- low-density amorphous structure of InGaZnO$_{4}$ at 4.75 grams per cubic centimetre, O atom (bonded to 1 In, 1 Ga and 2 Zn; to 1 In, 1 Ga and 1 Zn without the defect; 3.05 Å from the defect) at an O vacancy (charge +2; the missing O was bonded to 2 In and 1 Ga; nearest metals Ga at 2.0 Å, In at 2.4 Å, Zn at 2.8 Å, Ga at 2.8 Å and In at 2.8 Å): r²SCAN (remark: such values missed their lab check; a learned potential made the glass; includes a lasting rearrangement of the glass) C_Q(¹⁷O) -2.47 MHz, asymmetry η$_{Q}$ of the quadrupole coupling tensor 0.60
- F segregated at the fcc Ir Σ5 (310)[001] symmetric tilt GB, number of solute atoms per unit GB area = 1.07 nm⁻²: r²SCAN (remark: this method missed its lab check) minimum segregation energy over all sites, relative to the most stable bulk Ir site (negative if bound) -1.74 eV